DFT results

Task: estimate the DFT (PBEsol) result for chemical (antisite) disorder in Al2Cu [No. 140] (long-range order parameter 0.74, where 1 is ordered and 0 random).
Answer: typical nearest-neighbor distance d(Cu–Cu) 2.43 Å, typical d_NN(Cu→Al) 2.49 Å and typical nearest-neighbor distance d(Al–Al) 2.69 Å